First-principles data

monoclinic HfTa2NbC4 (Cm), -0.75% (001) biaxial strain by PET-MAD-S 1.6 (machine-learned potential) → average volume per atom 11.3 Å³ per atom
monoclinic Sn4Ge2Se3Te3 (P2/m), under 8 GPa pressure by LDA → average volume per atom 23.7 Å³ per atom
4H-SiC, -3% (0001) biaxial strain by LDA → total energy per atom referenced to zero strain 38.33 meV/atom, average in-plane stress (σ_xx + σ_yy)/2 (tensile > 0) -20.96 GPa
Si (Ia-3), at 4.5 GPa by PBE → lowest optical phonon frequency at Γ (imaginary shown as negative) 148.6 1/cm
MgCoO2 (P4/mmm) by PET-OMat-S (machine-learned potential) → lowest optical phonon frequency at Γ (imaginary shown as negative) -244.6 1/cm
Nowotny–Juza LiMgAs, uniaxially strained by -0.75% along [001] by HSE06@PBE → theoretical band gap 1.96 eV
monoclinic ScInAl2N4 (P2/m) by PBEsol (remark: doubtful) → hole eff. mass (directional harmonic avg.) 0.540 m0
Ti (P6/mmm) by spline MEAM (force field) (remark: without LO-TO splitting) → maximum zone-center phonon frequency (no LO-TO splitting) 212 1/cm
monoclinic Ta3VC4 (C2/m) by PBE → average V-site bond length (6 nearest neighbors) 2.178 Å
Pd2Ni2GeSi3 (Pm), -2.4% biaxial strain in the (010) plane by MACE-MPA-0 (machine-learned potential) → total energy per atom referenced to zero strain 7.040 meV/atom, average in-plane stress (σ_xx + σ_yy)/2 (tensile > 0) -3.200 GPa
tetragonal CO2 (P43212) by PBEsol → theoretical band gap 6.49 eV
tetragonal Cu2CdSnTe4 (I-42m), +2.4% (001) biaxial strain by r2SCAN → average volume per atom 30.6 Å³ per atom